Formula & Space group & Method & Result \\
\hline
H$_{5}$O$_{2}$BF$_{4}$ & P2$_{1}$/c & r²SCAN+rVV10 shifted to the HSE06 gap & long-wavelength refractive index 1.37; high-frequency relative permittivity 1.86; optical constant n at 589 nm 1.37; long-wavelength birefringence 0.015; birefringence at 589 nm 0.015; Abbe number 130 \\
MnP$_{2}$S$_{6}$ & C2/c & r²SCAN shifted to the HSE06 gap & long-wavelength refractive index 2.39; high-frequency relative permittivity 5.71; optical constant n at 589 nm 2.53; long-wavelength birefringence 0.117; birefringence at 589 nm 0.131; Abbe number 12 \\
BiY$_{3}$Tl$_{4}$S$_{8}$ & R$\bar{3}$m & r²SCAN+rVV10 shifted to the HSE06 gap & long-wavelength refractive index 2.81; high-frequency relative permittivity 7.87; optical constant n at 589 nm 3.15; long-wavelength birefringence 0.067; birefringence at 589 nm 0.068; photon energy hν at the 1 per micron onset of direct absorption 2.30 eV \\
FeCH$_{3}$PO$_{3}$·H$_{2}$O & P2$_{1}$ & r²SCAN+rVV10 shifted to the HSE06 gap & long-wavelength refractive index 1.56; high-frequency relative permittivity 2.45; optical constant n at 589 nm 1.58; long-wavelength birefringence 0.033; birefringence at 589 nm 0.035; Abbe number 72 \\